Al0.5Ga0.5As0.625Sb0.375/MgS0.3125Se0.4375Te0.25 heterojunction, (110) orientation, at the in-plane lattice constant of InP | HSE06+SOC (remark: this method failed a lab check: barrier for electrons) | ΔE_c (second layer relative to the first layer) 0.118 eV